DFT results

When TaCp(CO)4 adsorbed on Al-terminated Al3Ta(110) is calculated with optB88-vdW//rev-vdW-DF2 (remark: the same calculation in rev-vdW-DF2 missed its lab check), the ΔE_ads (negative for stable adsorption) is -0.89 eV and the formation energy ΔEf with respect to solid tantalum and gaseous CH4, H2O and H2 is 11.62 eV.
When Hf(NMe2)4 adsorbed on fluorinated monoclinic HfO2(001), with 7.6 bridging F per nm² (coverage 0.95 per nm², intact) is calculated with ωB97M-V//r²SCAN+rVV10 (remark: not checked against measurements; one of several forms of this termination; the surface is metastable, as it has a lower form), the binding energy to the surface (negative if bound) is -3.87 eV.
We ran RPBE-D3//r²SCAN+rVV10 on H2O adsorbed on chlorinated rutile TiO2(110), with 2.6 terminal Cl and 2.6 bridging Cl per nm² (coverage 0.87 per nm², intact) (remark: not checked against measurements; depends on the slab's thickness) and found that its binding energy to the surface (negative if bound) is -1.02 eV.
When acetone adsorbed on Si(100)-(2×1), with one OH and one H on each dimer, and every OH on the same side of the row (coverage 0.85 per nm², intact) is calculated with rev-vdW-DF2//r²SCAN+rVV10 (remark: not checked against measurements; at best metastable, as a reacted form is lower in r2SCAN+rVV10), the binding energy to the surface (negative if bound) is -0.70 eV.
We ran rev-vdW-DF2 on the BH2N(C(CH3)(NCH3))(CH3) surface species on cobalt (0001) (remark: this method missed its lab check) and found that its ΔE_ads (negative for stable adsorption) is -2.39 eV and its ΔE_form (ref. BH3(g), NH3(g), CH4(g), H2(g)) is 0.70 eV.
We ran CCSD(T)-corrected RPA+rSE//r²SCAN+rVV10 on H2S adsorbed on α-quartz SiO2(0001) with 9.7 geminal silanols per nm² (coverage 0.70 per nm², intact) (remark: this method missed its lab check) and found that its binding energy to the surface (negative if bound) is -0.22 eV.
We ran r²SCAN+rVV10 on ZrI4 on hydroxylated α-Al2O3(0001) with 15.3 bridging OH per nm² (coverage 0.73 per nm², intact) (remark: not checked against measurements) and found that its binding energy to the surface (negative if bound) is -2.80 eV.
We ran RPBE-D3//r²SCAN+rVV10 on the NH3/β-Si3N4(0001) adsorption system, bare surface (coverage 0.67 per nm², intact) (remark: not checked against measurements; the surface is metastable, as it has a lower form) and found that its binding energy to the surface (negative if bound) is -2.55 eV.
When SiI4/TaSi2(10-12) (Si-terminated) is calculated with rev-vdW-DF2 (remark: this method missed its lab check; some starts fell apart, so it may be short-lived), the ΔE_ads (negative for stable adsorption) is -0.82 eV and the formation energy taking HI(g), SiH4(g) and H2(g) as reference states is -3.48 eV.
We ran RPBE//rev-vdW-DF2 on Mo(CO)6 adsorbed on Mo(110) with an H precoverage of 4.6 nm⁻² (1.75 nm² cell) (remark: the same calculation in rev-vdW-DF2 missed its lab check on clean surfaces) and found that its ΔE_ads (negative for stable adsorption) is -2.11 eV and its ΔΔE_ads vs. clean surface (positive = weaker binding) is -0.06 eV.
We ran rev-vdW-DF2//r²SCAN+rVV10 on H2O adsorbed on bare Ge(111), with adatoms and rest atoms (2×2) (coverage 0.60 per nm², intact) (remark: the same calculation in r2SCAN+rVV10 missed its lab check) and found that its binding energy to the surface (negative if bound) is -0.24 eV.
When SiH3N(C(CH3)(NCH3))(CH3) adsorbed on Si-terminated MnP-type RhSi(011) (axes b < a < c) is calculated with r²SCAN+rVV10//rev-vdW-DF2 (remark: the same calculation in rev-vdW-DF2 missed its lab check; some starts fell apart, so it may be short-lived), the ΔE_ads (negative for stable adsorption) is -1.87 eV and the ΔE_form (ref. CH4(g), NH3(g), SiH4(g), H2(g)) is 3.00 eV.